Simulation summary

Al₇BN₈ in #8, vanadium atom occupying an Al lattice site, ordered compound, not a random alloy, Wyckoff site 4b, 4 × N at d_avg = 1.90 Å / DD-RSH-CAM / r_min(V–N), charge state q = +2: 1.72 Å / Δr(V) from the lattice site, q = +2: 0.12 Å / r_min(V–N), charge state q = +1: 1.85 Å / Δr(V) from the lattice site, q = +1: 0.07 Å / r_min(V–N), charge state q = 0: 1.92 Å / Δr(V) from the lattice site, q = 0: 0.07 Å
h-boron nitride, vanadium atom occupying a B lattice site / DD-RSH-CAM / r_min(V–N), charge state q = +2: 1.71 Å / Δr(V) from the lattice site, q = +2: 0.85 Å / r_min(V–N), charge state q = +1: 1.76 Å / Δr(V) from the lattice site, q = +1: 0.96 Å / r_min(V–N), charge state q = 0: 1.85 Å / Δr(V) from the lattice site, q = 0: 1.06 Å
gallium nitride, vanadium atom occupying a Ga lattice site / DFT-r2SCAN / r_min(V–N), charge state q = +2: 1.83 Å / Δr(V) from the lattice site, q = +2: 0.02 Å / r_min(V–N), charge state q = +1: 1.90 Å / Δr(V) from the lattice site, q = +1: 0.04 Å / r_min(V–N), charge state q = 0: 1.97 Å / Δr(V) from the lattice site, q = 0: 0.05 Å
alpha-silicon nitride in #159, vanadium atom occupying a Si lattice site, Wyckoff position 6c, coordinated by 4 N at an average distance of 1.74 Å / DFT-HSE06 / r_min(V–N), charge state q = +1: 1.78 Å / Δr(V) from the lattice site, q = +1: 0.04 Å / r_min(V–N), charge state q = 0: 1.82 Å / Δr(V) from the lattice site, q = 0: 0.12 Å / r_min(V–N), charge state q = -1: 1.87 Å / Δr(V) from the lattice site, q = -1: 0.20 Å